With r²SCAN, we obtain for In$_3$AuAg$_2$Ca$_3$ in #189 an electric field gradient V$_{zz}$ at Au of 2.00 ×10²¹ V/m², an Au quadrupolar asymmetry parameter η$_Q$ of 0.00, a size of the Au NMR quadrupolar coupling C$_Q$ of 26.4 MHz and a highest ν$_{NQR}$(Au) of 13.2 MHz.
Calculations on HgMgTl$_2$Cl$_6$ in #14 with r2SCAN+rVV10 yield an electric field gradient V$_{zz}$ at Hg of 5.48 ×10²¹ V/m², a Hg quadrupolar asymmetry parameter η$_Q$ of 0.58, a size of the Hg NMR quadrupolar coupling C$_Q$ of 51.3 MHz and a highest ν$_{NQR}$(Hg) of 27.0 MHz.
Calculations on IrZrHf$_2$ in #63 with r²SCAN yield an electric field gradient V$_{zz}$ at Hf of -4.16 ×10²¹ V/m², a Hf quadrupolar asymmetry parameter η$_Q$ of 0.86, a size of the Hf NMR quadrupolar coupling C$_Q$ of 339 MHz and a highest ν$_{NQR}$(Hf) of 66.8 MHz.
Calculations on AlPt$_4$Ni$_3$ in #139 with r²SCAN yield an electric field gradient V$_{zz}$ at Pt of 9.89 ×10²¹ V/m² and a Pt quadrupolar asymmetry parameter η$_Q$ of 0.71.
With r²SCAN, we obtain for Ga$_3$IrRh$_2$ in #123 an electric field gradient V$_{zz}$ at Ir of -0.99 ×10²¹ V/m², an Ir quadrupolar asymmetry parameter η$_Q$ of 0.00, a size of the Ir NMR quadrupolar coupling C$_Q$ of 19.5 MHz and a highest ν$_{NQR}$(Ir) of 9.77 MHz.
Calculations on IrTlLi$_6$O$_6$ in #166 with r²SCAN yield an electric field gradient V$_{zz}$ at Tl of -5.24 ×10²¹ V/m² and a Tl quadrupolar asymmetry parameter η$_Q$ of 0.49.
With r²SCAN, we obtain for TaVPt2 in Cmmm an electric field gradient V$_{zz}$ at Pt of -13.5 ×10²¹ V/m² and a Pt quadrupolar asymmetry parameter η$_Q$ of 0.40.
Calculations on PtYSi in #109 with r²SCAN yield an electric field gradient V$_{zz}$ at Pt of 32.1 ×10²¹ V/m² and a Pt quadrupolar asymmetry parameter η$_Q$ of 0.15.
With r2SCAN+rVV10, we obtain for AuBa$_2$Sb$_2$ in #12 an electric field gradient V$_{zz}$ at Au of 39.0 ×10²¹ V/m², an Au quadrupolar asymmetry parameter η$_Q$ of 0.27, a size of the Au NMR quadrupolar coupling C$_Q$ of 516 MHz and a highest ν$_{NQR}$(Au) of 261 MHz.
Calculations on IrBaP in #198 with r²SCAN yield an electric field gradient V$_{zz}$ at Ir of 35.3 ×10²¹ V/m² and an Ir quadrupolar asymmetry parameter η$_Q$ of 0.00.
With r²SCAN, we obtain for Ir$_2$RhScB in #123 an electric field gradient V$_{zz}$ at Rh of -0.73 ×10²¹ V/m².
Calculations on IrRb$_4$O$_5$ in #79 with r²SCAN yield an electric field gradient V$_{zz}$ at Ir of 59.3 ×10²¹ V/m² and an Ir quadrupolar asymmetry parameter η$_Q$ of 0.00.